DFT results

InGa2P2Sb (Imm2, orthorhombic) | DFT-PBEsol | ΔEf -0.20 eV/atom
ordered Ba0.75Sr0.25SnO3 (Pmm2, orthorhombic) | DFT-PBEsol | ΔEf -2.31 eV/atom
ordered In0.5Al1.5O3 (R3, rhombohedral) | revPBE (remark: doubtful: it includes the strain energy of another functional's geometry) | ΔEf -2.46 eV/atom
NbW7 (Im-3m, cubic) | MACE-MPA-0 (machine-learned potential) | ΔEf -0.03 eV/atom
Au5Cl3Br2 (Immm) | DFT-PBEsol | ΔEf 0.14 eV/atom
palladium(II) selenide (P63/mmc, hexagonal) | DFT-PBE | ΔEf -0.27 eV/atom
AuInCr4Se8 (F-43m, cubic) | DFT-r2SCAN (remark: doubtful: it includes the strain energy of another functional's geometry) | ΔEf -0.73 eV/atom
CdMnTe2 (P4/mmm, tetragonal) | DFT-r2SCAN (remark: not the ground state; doubtful: it includes the strain energy of another functional's geometry) | ΔEf -0.43 eV/atom
Y2RhZn (P4/mmm, tetragonal) | MACE-MPA-0 (machine-learned potential) | ΔEf -0.62 eV/atom
Al3Se2S (Cm, monoclinic) | r2SCAN+rVV10 (remark: doubtful: it includes the strain energy of another functional's geometry) | ΔEf -0.89 eV/atom
Mg2TiGeO6 (R3, rhombohedral) | DFT-PBEsol (remark: doubtful: it includes the strain energy of another functional's geometry) | ΔEf -2.64 eV/atom
VMoN2 (R-3m, rhombohedral) | MACE-MPA-0 (machine-learned potential) | ΔEf -0.60 eV/atom
V7Fe3B8 (P6/mmm, hexagonal) | DFT-PBE | ΔEf -0.69 eV/atom
V3Mn3Pb2 (Pm, monoclinic) | MACE-MPA-0 (machine-learned potential) | ΔEf 0.25 eV/atom
MgZrRuZn (F-43m, cubic) | DFT-PBEsol | ΔEf -0.20 eV/atom
ordered WS1.5Te0.5 (Imm2, orthorhombic) | r2SCAN+rVV10 (remark: doubtful: it includes the strain energy of another functional's geometry) | ΔEf -0.71 eV/atom